Al6 Au1 Ba1 [P4/mmm], Ga_Al defect (5-fold site), on 1 of 24 sublattice sites by r2SCAN meta-GGA => electronic DOS in a window of about ±0.4 eV centered on the Fermi energy 0.238 states/eV per atom
Ba2 Bi1 K1 O5 [Immm], P_O defect (next to 1 Bi), on 1 of 20 sublattice sites by HSE06 hybrid DFT => unit-cell edge length a 4.328 angstrom, b-axis lattice constant 6.567 angstrom, c 12.24 angstrom, ⟨dNN⟩ at the dopant site 2.514 angstrom, change in average atomic volume 3.524 %
Nb3 Ni5 Sb5 [P1] by HSE03 => calculated largest eigenvalue gap in the neighborhood of the Fermi level 0.588 eV, calculated electronic gap between occupied and empty levels 0.588 eV
Nb2VMo [F-43m] by PET-OMat-S (machine-learned potential) => cell volume per atom 16 A^3/atom
Ir5Cu2 [Immm] by DFT (PBEsol) => cell volume per atom 13 A^3/atom
BaMgAu2Al2 [P-3m1], (11-20) surface, 4.5 Å film by HSE06 hybrid DFT (remark: doubtful: it includes the strain energy of another functional's geometry) => γ_surf 0.8 J/m²
Bi2 I2 S1 Se1, Te_I defect (site 2 of 2) in a sheet, on 1 of 12 sublattice sites by DFT (PBEsol) => ΔE_sub 1.8 eV
Bi1 Ni1 Se1, (001) slab, t ≈ 9 Å, outermost Bi atoms replaced with Sb by DFT-LDA => E_vac − EF 4.8 eV